{"compound": "Au6Cu5Mg", "space_group": "Immm", "method": "r2SCAN", "unscreened plasma energy of free electrons [eV]": 7.99, "least unscreened plasma energy over polarisations [eV]": 7.61, "plasmonic quality −ε1/ε2 at 633 nm": 2.1, "sunlight absorbed by an opaque piece [%]": 20, "daylight through a 10 nm film [%]": 45, "width of hyperbolic range [eV]": 0.00}
{"compound": "Rh5CuZn4", "space_group": "P4/mmm", "method": "r2SCAN", "unscreened plasma energy of free electrons [eV]": 6.16, "least unscreened plasma energy over polarisations [eV]": 5.25, "lowest plasmon [eV]": 19.28, "plasmonic quality −ε1/ε2 at 633 nm": 0.20, "sunlight absorbed by an opaque piece [%]": 33, "daylight through a 10 nm film [%]": 30}
{"compound": "Au4Ga4La", "space_group": "P4_2/nmc", "method": "r2SCAN", "unscreened plasma energy of free electrons [eV]": 4.58, "least unscreened plasma energy over polarisations [eV]": 3.92, "lowest plasmon [eV]": 12.21, "plasmonic quality −ε1/ε2 at 633 nm": 0.32, "sunlight absorbed by an opaque piece [%]": 33, "daylight through a 10 nm film [%]": 18}
{"compound": "BIr6Mg2", "space_group": "Fm-3m", "method": "r2SCAN", "unscreened plasma energy of free electrons [eV]": 4.61, "lowest plasmon [eV]": 17.11, "plasmonic quality −ε1/ε2 at 633 nm": 0.33, "sunlight absorbed by an opaque piece [%]": 33, "daylight through a 10 nm film [%]": 21, "mean interband ε2 from 800 to 2500 nm": 57}
{"compound": "Mg8Rh2Zn", "space_group": "C2/m", "method": "r2SCAN", "unscreened plasma energy of free electrons [eV]": 4.67, "least unscreened plasma energy over polarisations [eV]": 3.96, "lowest plasmon [eV]": 12.40, "plasmonic quality −ε1/ε2 at 633 nm": 0.40, "sunlight absorbed by an opaque piece [%]": 31, "daylight through a 10 nm film [%]": 21}
{"compound": "SrY2Se3", "space_group": "P-3m1", "method": "r²SCAN+rVV10", "unscreened plasma energy of free electrons [eV]": 3.22, "least unscreened plasma energy over polarisations [eV]": 1.80, "lowest plasmon [eV]": 2.28, "width of clear window above plasmon [eV]": 0.00, "plasmonic quality −ε1/ε2 at 633 nm": 1.3, "sunlight absorbed by an opaque piece [%]": 45}
{"compound": "Sc2Ir5GeB2", "space_group": "P4/mbm", "method": "r2SCAN", "unscreened plasma energy of free electrons [eV]": 3.37, "least unscreened plasma energy over polarisations [eV]": 2.04, "lowest plasmon [eV]": 21.82, "sunlight absorbed by an opaque piece [%]": 49, "daylight through a 10 nm film [%]": 21, "width of hyperbolic range [eV]": 0.00}
{"compound": "Ni7GeSb2", "space_group": "I4/mmm", "method": "r2SCAN", "unscreened plasma energy of free electrons [eV]": 3.47, "least unscreened plasma energy over polarisations [eV]": 3.32, "lowest plasmon [eV]": 17.33, "plasmonic quality −ε1/ε2 at 633 nm": 0.65, "sunlight absorbed by an opaque piece [%]": 36, "daylight through a 10 nm film [%]": 30}